First-principles data

RhAlLa$_{2}$O$_{6}$ (space group P2$_{1}$/c) by r²SCAN -> shear modulus 81 GPa, Young's modulus 213 GPa
Zn$_{11}$Na$_{2}$S$_{12}$ (space group P4$_{2}$/nmc) by r2SCAN+rVV10 -> shear modulus 34 GPa, Young's modulus 89 GPa
TbNiGa<sub>4</sub> (space group Cmcm) by r²SCAN -> shear modulus 53 GPa, Young's modulus 135 GPa
SnZnRu (space group Cmcm) by r²SCAN -> shear modulus 63 GPa, Young's modulus 165 GPa
Mg$_{4}$CuO$_{5}$ (space group C2/m) by r2SCAN+U -> shear modulus 109 GPa, Young's modulus 268 GPa
VBeLiO$_{4}$ (space group I$\bar{4}$) by r²SCAN -> shear modulus 43 GPa, Young's modulus 104 GPa
Au$_{2}$PtBa$_{2}$ (space group Cmcm) by r²SCAN -> shear modulus 18 GPa, Young's modulus 47 GPa
Sr2Mg3Se5 (space group P2/m) by r2SCAN+rVV10 -> shear modulus 20 GPa, Young's modulus 51 GPa
Ti$_{2}$NiMgNa$_{4}$O$_{8}$ (space group P4/mmm) by r2SCAN+U -> shear modulus 76 GPa, Young's modulus 182 GPa
SnAu$_{2}$BaSe$_{4}$ (space group Pban) by r²SCAN -> shear modulus 12 GPa, Young's modulus 31 GPa
MgTiNb7Ge4C6 (space group Pm) by r²SCAN -> shear modulus 65 GPa, Young's modulus 168 GPa
VN (space group P63/mmc) by r²SCAN -> shear modulus 231 GPa, Young's modulus 567 GPa [lab value: VN (NaCl type, Fm-3m): shear modulus = 142 GPa; VN (cubic, Fm-3m): Young's modulus = 380 GPa (298 K)]
MgZrF6 (space group R-3) by r²SCAN -> shear modulus 23 GPa, Young's modulus 39 GPa
Cu$_{2}$Pt$_{2}$Ir (space group P2$_{1}$/m) by PBEsol -> shear modulus 106 GPa, Young's modulus 278 GPa
In$_{7}$AsP$_{6}$ (space group I$\bar{4}$m2) by r2SCAN+rVV10 -> shear modulus 33 GPa, Young's modulus 85 GPa
Sc9Hf8Co15 (space group Fm-3m) by r²SCAN -> shear modulus 67 GPa, Young's modulus 171 GPa
Pd$_{5}$Co$_{2}$Fe$_{5}$ (space group P4/mmm) by r²SCAN -> shear modulus 72 GPa, Young's modulus 191 GPa
Zr$_{2}$CuN$_{3}$ (space group R$\bar{3}$m) by r²SCAN -> shear modulus 57 GPa, Young's modulus 155 GPa
ScGa3N4 (space group Pmn21) by r²SCAN -> shear modulus 80 GPa, Young's modulus 209 GPa
NbAl$_{2}$Mg$_{2}$LiSi$_{2}$O$_{12}$ (space group P2$_{1}$) by r²SCAN -> shear modulus 53 GPa, Young's modulus 124 GPa
In$_{2}$Ca$_{3}$N$_{3}$ (space group I4/mmm) by r²SCAN -> shear modulus 43 GPa, Young's modulus 108 GPa
SnAs$_{7}$ (space group R$\bar{3}$m) by r2SCAN+rVV10 -> shear modulus 24 GPa, Young's modulus 62 GPa
Be$_{2}$ZnMgTe$_{4}$ (space group Pc) by r2SCAN+rVV10 -> shear modulus 26 GPa, Young's modulus 67 GPa
Mg2TiO3 (space group P-6m2) by r²SCAN -> shear modulus 146 GPa, Young's modulus 349 GPa
K2(SH)(SeH) (space group Pm) by r2SCAN+rVV10 -> shear modulus 7 GPa, Young's modulus 19 GPa
BiIn (space group F$\bar{4}$3m) by r2SCAN+rVV10 -> shear modulus 16 GPa, Young's modulus 43 GPa
AlIrW (space group F$\bar{4}$3m) by r²SCAN -> shear modulus 97 GPa, Young's modulus 255 GPa
NiCa$_{2}$Si$_{3}$ (space group Fmmm) by PBEsol -> shear modulus 50 GPa, Young's modulus 122 GPa
ScY$_{2}$Lu$_{2}$Ge$_{3}$ (space group R$\bar{3}$m) by r²SCAN -> shear modulus 62 GPa, Young's modulus 147 GPa
V$_{2}$ZnTeO$_{8}$ (space group P2$_{1}$/c) by r2SCAN+U -> shear modulus 19 GPa, Young's modulus 50 GPa
W$_{2}$Nb$_{3}$Si$_{3}$C (space group P6$_{3}$/mcm) by r2SCAN+rVV10 -> shear modulus 126 GPa, Young's modulus 323 GPa
VTi$_{3}$C$_{4}$ (space group Pm$\bar{3}$m) by r²SCAN -> shear modulus 205 GPa, Young's modulus 494 GPa